Simulation summary

Y2ScAgC (space group P4/mmm)
functional: DFT (r2SCAN)
real part of the relative permittivity at 633 nm: 3.0
imaginary part of the dielectric function at 633 nm: 11